DFT results

crystal, space group, theory, result
ScBiCl6, "P-31c, no. 163", "r2SCAN with the gap of HSE06, with independent particles", film's extinction coefficient k at 193 nm 1.25; film's refractive index n at 193 nm 2.15
NaGe3N4, "Pbca, no. 61", "r2SCAN+rVV10 with the gap of HSE06, with independent particles", film's extinction coefficient k at 193 nm 0.97; film's refractive index n at 193 nm 2.57
Os4BaSi4, "I4/m, no. 87", "r2SCAN, with independent particles", film's extinction coefficient k at 193 nm 1.83; film's refractive index n at 193 nm 2.00; thickness for an optical density of 3 at 193 nm 58 nm
Hf2Bi, I4/mmm, "r2SCAN, with independent particles", film's extinction coefficient k at 193 nm 2.59; film's refractive index n at 193 nm 1.75; thickness for an optical density of 3 at 193 nm 41 nm
CaBi2O4, Pbam, "r2SCAN+rVV10 with the gap of HSE06, with independent particles", film's extinction coefficient k at 193 nm 1.17; film's refractive index n at 193 nm 2.27
Bi2BaO4, "R-3m, no. 166", "r2SCAN with the gap of HSE06, with independent particles", film's extinction coefficient k at 193 nm 1.03; film's refractive index n at 193 nm 2.08
IrOsSrSi2, "I-4m2, no. 119", "r2SCAN, with independent particles", film's extinction coefficient k at 193 nm 1.80; film's refractive index n at 193 nm 2.00; thickness for an optical density of 3 at 193 nm 59 nm
Bi, Im-3m, "r2SCAN, with independent particles", film's extinction coefficient k at 193 nm 2.12; film's refractive index n at 193 nm 0.62; thickness for an optical density of 3 at 193 nm 55 nm
MgSc3N, "Pm-3m, no. 221", "r2SCAN, with independent particles", film's extinction coefficient k at 193 nm 1.69; film's refractive index n at 193 nm 1.13
In2Rb2TeS3, "C2/c, no. 15", "r2SCAN+rVV10 with the gap of HSE06, with independent particles", film's extinction coefficient k at 193 nm 1.43; film's refractive index n at 193 nm 2.36
Re4BaSi4, "I4/m, no. 87", "r2SCAN, with independent particles", film's extinction coefficient k at 193 nm 2.12; film's refractive index n at 193 nm 1.86; thickness for an optical density of 3 at 193 nm 50 nm
Ag7Y2O2Br7Cl2, "P4/nmm, no. 129", "r2SCAN with the gap of HSE06, with independent particles", film's extinction coefficient k at 193 nm 1.32; film's refractive index n at 193 nm 1.94